First-principles data

With RPBE//r²SCAN+rVV10, we obtain for a full inhibitor layer of butyl(dimethylamino)dimethylsilane (bound by SiMe2(nBu)(NMe2) → SiC8H20N* + ½ H2) on bare (0001) face of ruthenium (1.57 nm² supercell, coverage of 1.9 molecules/nm²) (remark: r2SCAN+rVV10 missed its lab check on layers' densities and losses) a mean energy of reaction per molecule of 1.16 eV and a reaction energy of putting back the most weakly held molecule of 1.63 eV.
With optB88-vdW//r²SCAN+rVV10, we obtain for a full inhibitor layer of CF3COOH (bound by CF3COOH + OH* → C2O2F3* + H2O) on a-Al$_{2}$O$_{3}$ with a surface OH coverage of 7.2 per nm² (1.11 nm² supercell, coverage of 3.6 molecules/nm²) (remark: r2SCAN+rVV10 missed its lab check on layers' densities and losses; one patch of a glass that a learned potential made; the slab has a lower form) a mean energy of reaction per molecule of -0.66 eV and a reaction energy of putting back the most weakly held molecule of -0.32 eV.
Calculations on a full inhibitor layer of methanethiol (bound by MeSH + NH2* → CH3S* + NH3) on NH$_{2}$/NH-terminated amorphous Si$_{3}$N$_{4}$ (4.3 NH$_{2}$/nm², 4.3 NH/nm²) (1.16 nm² supercell, coverage of 3.4 molecules/nm²) with r²SCAN+rVV10 (remark: this method missed its lab check on layers' densities and losses; one patch of a glass that a learned potential made; the slab has a lower form; this layer may not form) yield a mean energy of reaction per molecule of -0.10 eV and a reaction energy of putting back the most weakly held molecule of 0.02 eV.
With r²SCAN+rVV10, we obtain for a full inhibitor layer of N,N-dimethylaniline (bound by PhNMe2 → C8H10N* + ½ H2) on bare W(110) (1.48 nm² cell, 2.0 molecules per nm²) (remark: this method missed its lab check on layers' densities and losses) a mean energy of reaction per molecule of -3.14 eV and a reaction energy of putting back the most weakly held molecule of -2.62 eV.
With optB88-vdW//r²SCAN+rVV10, we obtain for a full inhibitor layer of (dimethylamino)trimethylsilane (bound by SiMe3(NMe2) + H* → SiC3H9* + C2H7N) on a-SiO$_{2}$ with a surface OH coverage of 4.1 per nm² (1.45 nm² supercell, coverage of 2.8 molecules/nm²) (remark: r2SCAN+rVV10 missed its lab check on layers' densities and losses; one patch of a glass that a learned potential made; the slab has a lower form) a mean energy of reaction per molecule of -0.98 eV and a reaction energy of putting back the most weakly held molecule of -0.73 eV.
With optB88-vdW//r²SCAN+rVV10, we obtain for a full inhibitor layer of 1,2-ethanedithiol (bound by ethanedithiol → C2H5S2* + ½ H2) on clean TiN(100) (1.78 nm² supercell, coverage of 3.4 molecules/nm²) (remark: r2SCAN+rVV10 missed its lab check on layers' densities and losses) a mean energy of reaction per molecule of -1.98 eV and a reaction energy of putting back the most weakly held molecule of -1.92 eV.
Calculations on a full inhibitor layer of aniline (bound by aniline → aniline*) on amorphous HfO$_{2}$ slab terminated by 6.7 F per nm² (1.19 nm² supercell, coverage of 3.3 molecules/nm²) with ωB97M-V//r²SCAN+rVV10 (remark: r2SCAN+rVV10 missed its lab check on layers' densities and losses; one patch of a glass that a learned potential made; the slab has a lower form) yield a mean energy of reaction per molecule of -1.53 eV and a reaction energy of putting back the most weakly held molecule of -1.13 eV.
Calculations on a full inhibitor layer of ethanol (bound by EtOH → C2H5O* + ½ H2) on bare (111) face of copper (1.48 nm² supercell, coverage of 4.7 molecules/nm²) with optB88-vdW//r²SCAN+rVV10 (remark: r2SCAN+rVV10 missed its lab check on layers' densities and losses) yield a mean energy of reaction per molecule of -0.35 eV and a reaction energy of putting back the most weakly held molecule of -0.26 eV.
With optB88-vdW//r²SCAN+rVV10, we obtain for a full inhibitor layer of (dimethylamino)trimethylsilane (bound by SiMe3(NMe2) → SiC5H14N* + ½ H2) on bare Mo(110) (1.54 nm² cell, 2.0 molecules per nm²) (remark: r2SCAN+rVV10 missed its lab check on layers' densities and losses) a mean energy of reaction per molecule of -1.29 eV and a reaction energy of putting back the most weakly held molecule of -1.17 eV.